Simulation summary

- orthorhombic TiSi (titanium silicide) in Pnma, no. 62, one I atom captured by the Si monovacancy, I adjacent to 7 Ti and 3 Si: r²SCAN+rVV10 on rescaled r²SCAN geometries (remark: not checked against measurements; the lowest interstitial has a host atom off its site, which may take a high barrier to reach; in the undisturbed crystal it would dissolve less, bind to vacancies much more strongly and perhaps move faster; the small cell strains the interstitial, raising its energy) binding energy of interstitial I to the vacancy (positive if they attract, without zero-point energy) 6.79 eV, binding energy of interstitial I to the vacancy (positive if they attract, with zero-point energy from r2SCAN) 6.79 eV
- cubic RhAl intermetallic in Pm-3m, no. 221, one I atom captured by the Rh monovacancy, I adjacent to 8 Al and 6 Rh: r2SCAN (remark: not checked against measurements; the small cell strains the interstitial, raising its energy) binding energy of interstitial I to the vacancy (positive if they attract, without zero-point energy) 6.39 eV, binding energy of interstitial I to the vacancy (positive if they attract, with zero-point energy) 6.40 eV
- cubic Pt in Fm-3m, no. 225, I bound to a monovacancy, I adjacent to 12 Pt: PBEsol on rescaled r²SCAN geometries (remark: not checked against measurements; run without spin, though r2SCAN would give the crystal moments; the small cell strains the interstitial, raising its energy) binding energy of interstitial I to the vacancy (positive if they attract, without zero-point energy) 6.45 eV, binding energy of interstitial I to the vacancy (positive if they attract, with zero-point energy from r2SCAN) 6.47 eV